{"compound": "SiO2/strained-Si0.75Ge0.25(001) (in-plane lattice constant of Si)", "system": "O atom (bonded to 2 Si at 1.62 to 1.67 Å with an angle of 129°; 5.1 Å from the defect's centre; 0.8 Å into the amorphous SiO2 from the interface) at interstitial H (charge -1; 0.7 Å into the amorphous SiO2 from the interface) in a stack", "method": "PBEsol ΔSCF on HSE06 geometries", "remark": "atoms' shifts narrowly missed their lab check; one small model of the interface; the alloy is an ordered stand-in", "O 1s binding energy shift relative to the average inside the defect-free amorphous SiO2 [eV]": -1.48, "initial-state part of ΔEB(O 1s) w.r.t. the mean EB of interior sites in amorphous SiO2 with the defect absent [eV]": -0.46, "O 1s binding energy shift arising from final-state effects, relative to the average line inside the amorphous SiO2 in the absence of the defect [eV]": -1.02}
{"compound": "reduced-density amorphous InGaZnO4 (ρ = 4.75 g cm⁻³)", "system": "O atom (bonded to 1 In and 2 Ga at 1.82 to 2.09 Å) (the lower in coupling of 2 such), no defects, quench #3", "method": "LAK on r2SCAN geometries", "remark": "such values missed their lab check; a learned potential made the glass", "C_Q(¹⁷O) [MHz]": 3.47}
{"compound": "α-cristobalite SiO2(101) with 4.9 Q³ silanols/nm²", "system": "O atom (in C2H8GaHfO3; bonded to H and Hf; accepting an H bond from O) of the adsorbed product of the step Hf-O-H* + GaMe3 → Hf-O-GaMe2* + CH4 (earlier: HfCl4 binds at O-H and loses Cl as HCl, then H2O replaces the grafted group's Cl with OH, releasing HCl (three times)), coverage 0.61 × 10¹⁴ cm⁻²", "method": "r2SCAN ΔSCF on r2SCAN+rVV10 geometries", "remark": "not checked against measurements; the product may have lower forms", "oxygen 1s core-electron binding energy shift (ΔCEBE) from O bonded to 2 H in gaseous H2O [eV]": -2.15, "initial-state O 1s chemical shift referenced to O bonded to 2 H atoms in the free H2O molecule [eV]": 0.42, "O 1s BE shift due to final-state effects, referenced to O with 2 bonded H neighbors in H2O vapor [eV]": -2.57}
{"compound": "In-Zn-O in the amorphous phase (In:Zn at. ratio 2:1)", "system": "In atom (bonded to 5 O at 2.12 to 2.21 Å), no defects, quench #2", "method": "r²SCAN", "remark": "such values missed their lab check, which had only other elements; a learned potential made the glass", "quadrupole coupling constant C_Q of ¹¹⁵In [MHz]": 268, "quadrupolar asymmetry parameter ηQ": 0.05}
{"compound": "a-Al2O3 (7.2 OH/nm²)", "system": "reaction Mo(CO)6 → Mo(CO)5* + CO at a full inhibitor layer of (dimethylamino)trimethylsilane (bound by SiMe3(NMe2) + H* → SiC3H9* + C2H7N; 2.7 per nm²), A = 1.11 nm², P = 10 Pa", "method": "transition-state theory on HSE06-D3(BJ)//r2SCAN+rVV10", "remark": "not checked against measurements; from a constrained structure, not a true saddle; one patch of a glass that a learned potential made; the separated products may be too high; the slab has a lower form; with estimated vibrations", "log10 of the net turnover frequency in s⁻¹ at 150 °C, neglecting competing reactions": -20.1, "log10 of the net turnover frequency in s⁻¹ at 250 °C, neglecting competing reactions": -16.3, "log10 of the net turnover frequency in s⁻¹ at 350 °C, neglecting competing reactions": -13.7}
{"compound": "ThSi2-type BaGe2", "space_group": "#141", "system": "relaxed using the r2SCAN functional", "method": "r2SCAN + spin-orbit coupling + Boltzmann transport with a constant mean free path", "remark": "not checked against measurements", "transverse orbital magnetoresistance ratio averaged over three axes for field times mean free path of 100 T nm [%]": 3.2, "transverse orbital magnetoresistance ratio averaged over three axes for field times mean free path of 1000 T nm [%]": 76, "ordinary (orbital) longitudinal magnetoresistance averaged over three axes at a field–mean-free-path product of 100 T nm [%]": 1.5, "ordinary (orbital) longitudinal magnetoresistance averaged over three axes at a field–mean-free-path product of 1000 T nm [%]": 26}
{"compound": "4H-SiC(0001), with one H on each top Si atom", "system": "reaction Si-H* + MoOCl4 → Si-MoOCl3* + HCl, 0.98 nm² cell", "method": "optB88-vdW//r2SCAN+rVV10", "remark": "not checked against measurements; on the hexagonally stacked one of this polytype's two terraces; the product isn't quite the equation's", "energy of the separated products relative to the separated reactants [eV]": 1.69}
{"compound": "P21/c HfO2 with 12.5% of the cations replaced by La, charge-balanced by O vacancies at 3.12% site concentration", "system": "on a (001) polar-phase template at -2% epitaxial strain, in its own energetically favored orientation, one Hf28La4O62 quasirandom configuration", "method": "r2SCAN+rVV10", "cell volume per cation [Å^3]": 34.68, "half the trace of the in-plane stress tensor (tensile positive) [GPa]": -8.8}
{"compound": "Ru in place of one N atom 2.1 Å below the TiN(100) surface", "system": "Ru does not stay on-site when relaxed", "method": "BEEF-vdW on rescaled rev-vdW-DF2 geometries", "remark": "the same calculation in rev-vdW-DF2 missed its lab check on pure metals", "substitution energy (Ru taken from solid Ru, N returned to gaseous NH3 minus 3/2 H2) [eV]": 6.41, "segregation energy E_seg with respect to the same type of site at a depth of 4.3 Å (negative if this site is favoured) [eV]": -0.74}
{"compound": "otherwise H-covered Si(001)-2×1", "system": "reaction SiH2CH3* + H* → SiH2* + CH4(g) (elimination from an adsorbed fragment; the group's CH3 leaves with the other site's H) at neighbouring atoms of two dimers in one row (Ge-SiH2CH3 and Ge-H), 2.36 nm² cell", "method": "HSE06-D3(BJ)//r2SCAN+rVV10", "remark": "not checked against measurements; the path's product lies well above the lowest", "overall reaction energy, products separated [eV]": 2.15, "ΔE(ads. products), pre-desorption reaction energy [eV]": 1.97, "E_des of the gaseous product [eV]": 0.19}
{"compound": "aqueous cleavage of the Si-O bond of Si(CH3)2(CH2OC(O)(C(CH3)(=CH2)))-OCH2CH3 by acid hydrolysis with H3O⁺", "system": "extra explicit waters: 3, etchant: 1 M, mechanism: associative", "method": "ωB97M-V/C-PCM//B3LYP-D4", "remark": "this method missed its lab check", "free energy of activation ΔG_act (25 °C, max. rise from reactants or any prior minimum) [kJ/mol]": 66.8, "common logarithm of the transition-state theory (TST) rate per bond per second in 1 molar etchant at 25 °C": 1.1}
{"compound": "clean Ge(001) 2×1", "system": "reaction Si2H6(g) → SiH3* + SiH3* (dissociative adsorption; the two halves go to the two atoms of one dimer) at whichever two nearby dimer atoms give the lowest path (bare Ge and bare Ge), 2.56 nm² surface cell", "method": "transition-state theory on RPBE//r2SCAN+rVV10", "remark": "r2SCAN+rVV10 missed its lab check on barriers; a lower path may exist", "base-10 logarithm of the per-site rate (s⁻¹, per free site) of barrier crossing from the gas at 1 Torr and 300 °C": -8.0, "base-10 logarithm of the per-site rate (s⁻¹, per free site) of barrier crossing from the gas at 1 Torr and 400 °C": -6.5, "base-10 logarithm of the per-site rate (s⁻¹, per free site) of barrier crossing from the gas at 1 Torr and 500 °C": -5.3}
{"compound": "pristine W(110)", "system": "MoOCl4 adsorbed on a full inhibitor layer of butanethiol (bound by BuSH → C4H9* + S* + ½ H2; 2.7 per nm²), less one molecule per cell,, 1.48 nm² supercell", "method": "r2SCAN+rVV10", "shortest adsorbate–surface O–W distance (O of the adsorbate, W of the surface) [Å]": 2.07, "shortest adsorbate–surface Mo–W distance (Mo of the adsorbate, W of the surface) [Å]": 2.57, "vertical position of the precursor's Mo atom relative to the topmost non-hydrogen atom of the unperturbed layer, positive above [Å]": -2.4, "total Bader charge of the adsorbed molecule [e]": -2.41}
{"compound": "magnesium and titanium co-doped zinc blende GaN, 12.5 at.% Mg and 12.5 at.% Ti on the cation sublattice", "system": "relaxed lattice parameters and positions (zero stress), one Ga36Mg6Ti6N48 SQS, no configurational averaging", "method": "HSE06 on r2SCAN+rVV10 geometries", "remark": "this method missed its lab check", "computed VBM–CBM gap (counting any defect levels) [eV]": 3.18}
{"compound": "Si(111), with one H on each top Si atom", "system": "etch step H2O2(g) → H2O (near the surface, with no covalent bond to it) + O (on its neighbour Si and the site's own Si), with the surface's Si-Si (the named bond) parted (the first reaction of H2O2 near the Si-Si back bond of (*Si)2SiF2; once the site has reacted with 1 HF), 1.15 nm² cell", "method": "transition-state theory on HSE06-D3(BJ)//r2SCAN+rVV10 with a CCSD(T) cluster correction", "remark": "r2SCAN+rVV10 missed its lab check on barriers; another bond may react more easily", "log10 of the rate per empty site in s⁻¹ for gas-phase reactant at 1 Torr crossing the barrier at 25 °C": -6.4, "log10 of the rate per empty site in s⁻¹ for gas-phase reactant at 1 Torr crossing the barrier at 250 °C": -3.0, "log10 of the rate per empty site in s⁻¹ for gas-phase reactant at 1 Torr crossing the barrier at 600 °C": -1.0, "log10 k_ads→TS (s⁻¹) at 25 °C, adsorbed state as reactant": -0.3, "log10 k_ads→TS (s⁻¹) at 250 °C, adsorbed state as reactant": 4.7, "log10 k_ads→TS (s⁻¹) at 600 °C, adsorbed state as reactant": 7.5}
{"compound": "Al-substituting Ru at the [001] symmetric tilt Σ5 (310) grain boundary in CsCl-type RuAl", "system": "areal concentration: one antisite defect in every 0.84 nm²", "method": "GGA-PBEsol", "remark": "not checked against measurements", "antisite-induced change in the ideal work of separation, per antisite atom, in the Rice-Wang model (negative if cohesion is weakened), antisite atom at the lowest-energy site on either fracture surface [eV]": 0.75}
{"compound": "Ta6 cluster adsorbed on monolayer WSe2", "system": "lowest-energy geometry found, no chemical reaction with the support", "method": "GGA-PBEsol", "remark": "the same calculation in r2SCAN+rVV10 missed its lab check", "energy per atom above the bulk-metal reference [eV]": 2.80, "binding energy per atom relative to free atoms (positive = bound) [eV]": 6.13, "E_3 + E_3 − EN (adsorbed clusters, N the total number of atoms) [eV]": 6.53}
{"compound": "hydroxylated rutile SnO2(110), with 4.7 terminal OH and 4.7 bridging OH per nm²", "system": "etch step *Sn + *OH + HCl(g) → *Sn-Cl + H2O(g) (HCl turning OH into H2O), 1.29 nm² surface cell", "method": "rev-vdW-DF2//r2SCAN+rVV10", "remark": "not checked against measurements; sensitive to the slab's thickness", "net reaction energy including product desorption, relative to the separated reactants [eV]": -0.35, "energy of the separated products relative to the separated reactants, at the most favourable site found [eV]": -0.36}
{"compound": "the reaction Al(CH3)* + H* → Al* + CH4* on Ni(111)", "method": "optB88-vdW//rev-vdW-DF2", "remark": "the same calculation in rev-vdW-DF2 missed its lab check", "barrier height from the separately adsorbed reactants [eV]": 1.93}
{"compound": "the aqueous cleavage of the Si-Cl bond of SiCl(OH)2-Cl by OH⁻", "system": "3 further explicit waters, etchant at 1 mol/L, direct path with no adduct", "method": "ωB97M-V/SMD//B3LYP-D4", "remark": "this method missed its lab check", "free energy of activation ΔG_act (25 °C, max. rise from reactants or any prior minimum) [kJ/mol]": 47.2, "common logarithm of the transition-state theory (TST) rate per bond per second in 1 molar etchant at 25 °C": 4.5}
{"compound": "gas-phase dissociative electron attachment e⁻ + HfCpCl → HfCp⁻ + Cl", "method": "ωB97M-V//ωB97X-D3(BJ)", "remark": "not checked against measurements; a ground state's spin is unsure; spin-contaminated", "thermodynamic threshold (T = 0 K) [eV]": 5.28}
{"compound": "Ba2MgIr4Ge4", "space_group": "#63", "system": "r2SCAN-relaxed structure, b < a < c", "method": "HSE06", "average Fermi velocity [×10⁵ m/s]": 3.79}
{"compound": "hydroxylated monoclinic ZrO2(001) with 7.5×10¹⁴ cm⁻² bridging OH groups", "system": "reaction O-HfCl3* + H2O → O-HfCl2(OH)* + HCl (co-reactant's ligand exchange; following O-H* + HfCl4 → O-HfCl3* + HCl; the grafted Hf is bonded to two O and one OH of the surface), 1.07 nm² surface cell", "method": "rev-vdW-DF2//r2SCAN+rVV10", "remark": "not checked against measurements; other bonds change too", "overall reaction energy, from separated reactants to separated products [eV]": -0.03, "reaction energy ΔE, separated reactants → adsorbed products (before desorption) [eV]": -0.54, "E_des of the gaseous product [eV]": 0.51}
{"compound": "periclase (MgO)", "system": "Ti atom occupying a Mg lattice site, charge +2, atom: O with 1 Ti at 1.99 Å and 5 Mg at 2.15 to 2.27 Å, 2.0 Å from the defect", "method": "HSE06 ΔSCF on r2SCAN geometries", "remark": "such values missed their lab check", "O 1s core-level shift (CLS) referenced to the ideal bulk crystal [eV]": 1.43}
{"compound": "the reaction 2 [IrCl3]2(g) + 18 SiH2I2(g) → Ir4Si5(s) + 9 SiI4(g) + 4 SiHCl3(g) + 16 H2(g)", "method": "ωB97M-V with measured sublimation enthalpies and rev-vdW-DF2's formation energy of the solid", "remark": "this method missed its lab check", "ΔH(298 K) of reaction [eV]": -25.77}
{"compound": "reaction AlH(CH3)2* → AlH(CH3)* + CH3* on Al-terminated θ-CuAl2(001) precovered with 15.7 Al per nm²", "system": "surface cell area 1.46 nm²", "method": "rev-vdW-DF2", "remark": "this method missed its lab check on clean surfaces' barriers", "forward activation barrier from the adsorbed reactant [eV]": 0.37, "reverse activation energy relative to the separately adsorbed products [eV]": 0.52, "apparent activation energy relative to the gas-phase reactant [eV]": -1.01, "ETS(covered) − ETS(clean), both relative to the gas phase [eV]": 0.35}
{"compound": "LaGeI", "space_group": "#164", "system": "relaxed using the r2SCAN functional", "method": "r²SCAN", "remark": "without dispersion, so weakly bound layers or chains may lie too far apart", "areal ballistic conductance for transport normal to the (0001) plane [×10¹⁵ S/m²]": 0.0239, "areal ballistic conductance for transport normal to the (10-10) plane [×10¹⁵ S/m²]": 0.243, "areal ballistic conductance for transport normal to the (11-20) plane [×10¹⁵ S/m²]": 0.253, "areal ballistic conductance for transport normal to the (10-11) plane [×10¹⁵ S/m²]": 0.231}
{"compound": "one Pt atom on free-standing monolayer 1H-MoTe2 with O in place of one Te of the upper face", "method": "RPBE on r2SCAN+rVV10 geometries", "remark": "not checked against measurements", "Eb for penetration through the sheet, from the most stable site [eV]": 0.64}
{"compound": "Zr2Ga", "space_group": "#140", "system": "relaxed using the r2SCAN functional", "method": "LAK", "areal ballistic conductance for transport normal to the (001) plane [×10¹⁵ S/m²]": 0.658, "areal ballistic conductance for transport normal to the (100) plane [×10¹⁵ S/m²]": 0.513, "areal ballistic conductance for transport normal to the (110) plane [×10¹⁵ S/m²]": 0.504, "areal ballistic conductance for transport normal to the (101) plane [×10¹⁵ S/m²]": 0.673, "areal ballistic conductance for transport normal to the (111) plane [×10¹⁵ S/m²]": 0.638}
{"compound": "Cu(iPr-amd) adsorbed on Cu(111)", "system": "iPr-amd: N,N'-diisopropylacetamidinate", "method": "rev-vdW-DF2", "remark": "this method missed its lab check", "adsorption energy ΔE_ads (exothermic negative) [eV]": -2.94, "ΔE_form (ref. Cu(s), CH4(g), NH3(g), H2(g)) [eV]": 6.64}
{"compound": "WSi2", "space_group": "#139", "system": "Mg atom occupying a W lattice site", "method": "PBEsol on r2SCAN geometries", "remark": "not checked against measurements; may not be converged with the cell's size", "Mg impurity formation energy, referenced to bulk Mg and bulk W [eV]": 2.97}
{"compound": "tetragonal (P42/nmc) Hf0.5Zr0.5O2 with Pb on 6.25% of the cation sites and compensating vacancies on 3.12% of the O sites", "system": "stress-free, one quasi-random Hf15Zr15Pb2O62 cell", "method": "GGA-PBEsol", "remark": "the same calculation in r2SCAN+rVV10 missed its lab check; the tetragonal cell is distorted, and is tetragonal only on average", "energy relative to the polar orthorhombic Pca2_1 phase [meV per formula unit]": 5.7}